[DFT-r2SCAN] cobalt (Co) in Fm-3m, pair of carbon interstitials, 108-site supercell: C–C separation in the most stable configuration found = 3.72 Å